Calculated properties

crystal & space group & case & functional & remark & volume [Å3/atom] \\
\hline
lead zirconium titanium oxide Pb₃ZrTi₂O₉ & P4mm & -1.5% biaxial strain in the (001) plane & SevenNet-l3i5 (machine-learned potential) & doubtful: it relaxed to a cell whose proportions differ from the given one's by over 8% & 14.6 \\